First-principles data

Y3RuIn3Sn2 (P-62m, no. 189) by r2SCAN → nearest-neighbour bond length d(Ru–In) 2.82 Å, nearest-neighbour bond length d(Y–Ru) 2.94 Å, nearest-neighbour bond length d(In–Sn) 2.97 Å
paraelectric hexagonal YMnO3 by HSE06 → maximum absolute local magnetic moment on Mn (atomic-sphere integration) 3.24 μB; vs experimental value: YMnO3 (hexagonal, P63cm): ordered moment = 3.3 μB (for Mn, 10 K, neutron powder diffraction)
TaPo2Cl6 (P-1, no. 2) by r2SCAN+rVV10 → energy above the hull (EAH) 2 meV per atom, crystal binding energy relative to isolated atoms 3.58 eV/atom, volumetric mass density 5.21 g/cm^3, SOC-corrected formation energy -1.249 eV/atom
AgHgPS4 (Pc, no. 7) by r2SCAN → hole effective mass mh* at 5° from the (001) normal 0.72 mₑ, b-axis hole mass mh,b 1.0 mₑ, effective mass of holes at 5° to the a-axis 1.6 mₑ
CaVO(AsO4) (P2_1, no. 4) by r2SCAN → hole eff. mass (a direction) 0.51 mₑ
La6CoRh2Au (R3) by r2SCAN → real part of the dielectric constant at a wavelength of 633 nm -1.5, absorptive part ε2 of the complex permittivity for 633 nm light 18
LaIr2GaP (P4/nmm, no. 129) by r2SCAN → lanthanum electric field gradient (Vzz) 7.39 ×10²¹ V/m², La-site field-gradient asymmetry parameter 0.00, magnitude of the La quadrupole coupling constant 36.8 MHz, highest La NQR frequency 7.89 MHz, gallium electric field gradient (Vzz) -2.79 ×10²¹ V/m², Ga-site field-gradient asymmetry parameter 0.00
TiTa(PO4)3 (R3c, no. 161) by r2SCAN → titanium electric field gradient (Vzz) 0.49 ×10²¹ V/m², Ti-site field-gradient asymmetry parameter 0.00, magnitude of the Ti quadrupole coupling constant 2.91 MHz, highest Ti NQR frequency 0.624 MHz, tantalum electric field gradient (Vzz) 5.19 ×10²¹ V/m², Ta-site field-gradient asymmetry parameter 0.00
Th2Zn17-type Sm2Fe15Al2 by r2SCAN → density of states at the Fermi energy 0.68 per eV per atom
LiPd2Pb (Fm-3m, no. 225) by r2SCAN → R at λ = 450 nm 38 %, R at λ = 550 nm 44 %, R at λ = 633 nm 64 %, R at λ = 650 nm 68 %
NaLi2Bi3S6 (C2/m, no. 12) by r2SCAN → nearest-neighbour bond length d(Li–S) 2.68 Å, nearest-neighbour bond length d(Bi–S) 2.73 Å, nearest-neighbour bond length d(Na–S) 2.85 Å
BaCeO3 (Pnma, no. 62) by r2SCAN with spin–orbit coupling → spin splitting of the valence band 0.00 meV, linear spin-splitting coefficient for holes 0.00 eV Å, spin splitting ΔCB 0.00 meV, conduction-band spin-splitting coefficient α 0.00 eV Å